PBEsol gives Pb4CdS2Se3 (space group R3m) a calculated smallest direct gap of 0.353 eV.
HSE06+D3(BJ) gives C4H3N3 (space group Pc) (at 3 GPa) (remark: without LO-TO splitting) a top optical phonon of 3316 cm-1.